Computed values

With LDA, we obtain for sulfur substituting for nitrogen (SN) (next to 1 In and 5 Sc) in Sc5InN6 [No. 12] (1 of 12 replaced) (remark: doubtful: it includes the strain energy of another functional's geometry) a substitution energy of 1.42 eV.